Simulation summary

We ran r2SCAN+rVV10 on beryllium hypophosphite in P41212 and found that its electron mass (in the ab plane) is 3.3 m_e and its electron mass (along c) is 5.0 m_e.
When LiTl2SnBr5 in Cmc21 is calculated with r2SCAN+rVV10, the electron mass (along a) is 0.28 m_e, the electron mass (along c) is 0.65 m_e and the electron mass (along b) is 0.94 m_e.
When BaGePoO6 in P-6c2 is calculated with r2SCAN, the electron mass (in the ab plane) is 0.55 m_e and the electron mass (along c) is 0.96 m_e.
When NaBaSbSe3 in P21/c is calculated with r2SCAN+rVV10, the electron mass (at 4° from a) is 0.19 m_e, the electron mass (along b) is 1.6 m_e and the electron mass (at 4° from the normal to the ab plane) is 2.7 m_e.
We ran r2SCAN+U on FeOF in Pnma and found that its electron mass (along b) is 4.5 m_e and its electron mass (along c) is 9.7 m_e.
When Pr2Ta3O8Se2 in Pnnm is calculated with r2SCAN, the electron mass (along c) is 2.1 m_e, the electron mass (along a) is 2.6 m_e and the electron mass (along b) is 29 m_e.
When Cu2CdGeTe3S in Cm is calculated with r2SCAN+rVV10, the electron mass (along b) is 0.21 m_e, the electron mass (at 22° from a) is 0.21 m_e and the electron mass (at 22° from the normal to the ab plane) is 0.30 m_e.
When KCu(SO4)2 in P-1 is calculated with r2SCAN, the electron mass (at 30° from [1−11]) is 5.2 m_e and the electron mass (at 8° from [11−1]) is 21 m_e.
We ran r2SCAN+rVV10 on CsRbSiTeSe2 in C2/m and found that its electron mass (at 21° from [101]) is 0.73 m_e, its electron mass (along b) is 0.91 m_e and its electron mass (along [10−1]) is 2.1 m_e.
We ran r2SCAN on Y3BS6 in Cmc21 and found that its electron mass (along a) is 0.44 m_e, its electron mass (along b) is 1.8 m_e and its electron mass (along c) is 2.1 m_e.
We ran r2SCAN on AgCuAl2S4 in I-42m and found that its electron mass (in the ab plane) is 0.24 m_e and its electron mass (along c) is 0.33 m_e.
When C11H9AgClN3S in P-1 is calculated with r2SCAN+rVV10, the electron mass (at 12° from [10−1]) is 3.3 m_e, the electron mass (at 28° from [1−11]) is 18 m_e and the electron mass (at 26° from the normal to the ac plane) is 29 m_e.
When La2CdGeO6 in R-3 is calculated with r2SCAN, the electron mass (in the ab plane) is 0.60 m_e and the electron mass (along c) is 0.48 m_e.
We ran r2SCAN+rVV10 on TiHSeBr in R3m and found that its electron mass (in the ab plane) is 2.0 m_e and its electron mass (along c) is 0.92 m_e.
When CsCaCrCl6 in P312 is calculated with r2SCAN+U+rVV10, the electron mass (in the ab plane) is 17 m_e and the electron mass (along c) is 17 m_e.
When indium(III) bromide in R-3 is calculated with r2SCAN+rVV10, the electron mass (in the ab plane) is 0.42 m_e and the electron mass (along c) is 0.44 m_e.